First-principles data

β-HgS, zirconium-for-mercury substitution (Zr(Hg)), site fraction 1/16 / LDA / theoretical E_gap (HOMO-LUMO): 0.000 eV